Simulation summary

At the DFT (PBEsol) level, ZnAlSbTe (#160) shows a hole effective mass (harmonic mean over directions) of 0.185 m_0, a Hill shear modulus of 26.44 GPa, an aggregate Young's modulus Y (VRH) of 67.69 GPa, a C11 of 91.18 GPa and a C12 of 33.68 GPa.
According to DD-r²SCANH, ordered K0.25Rb0.25Li0.5I (#38) has a calculated band gap of 6.3 eV.